First-principles data

Zr4AlCN4 [Imm2, No. 44], on the lattice of Zr4CrCN4 | PBEsol | mean distance to the nearest neighbour: 2.208 Å | mean distance from the Al site to its 6 nearest neighbours: 2.191 Å
PtN2 [Pa-3], -1.5% biaxial strain in the (111) plane, other dimensions held | HSE06 | mean distance to the nearest neighbour: 1.620 Å | shortest distance from N to its first shell of neighbours: 1.409 Å | longest distance from N to its first shell of neighbours: 1.411 Å